First-principles data

## Na<sub>2</sub>O<sub>6</sub>SiTe (space group R3), ion: Na, by: vacancy, directions: 1
a learned potential (on structures that it relaxed and DFT didn't) results
ML-potential V_Na hopping barrier E<sub>mig</sub> for the easiest percolating pathway: 0.35 eV